hybrid DFT (HSE06) run on MgZn4SSe4 (space group I-4m2), uniaxial strain ε = +1% along [001] finished: theoretical bandgap = 2.66 eV
DFT (r2SCAN) run on HgZn4S3Se2 (space group R3m) finished: formation energy from the elements = -0.76 eV atom⁻¹
DFT-PBEsol run on InAu2Bi (space group Pm), at 4 GPa finished: a-axis lattice constant = 3.904 Å, lattice parameter b = 4.120 Å, unit cell dimension c = 5.656 Å, theoretical density = 13.91 g/cc, mean distance to the closest neighbouring atom = 2.825 Å, shortest center-to-vertex distance in the Au coordination polyhedron = 2.815 Å
hybrid DFT (HSE06) run on MgScSe2 (space group R-3m) (remark: without LO-TO splitting) finished: highest-frequency Γ mode without LO–TO splitting = 268 cm⁻¹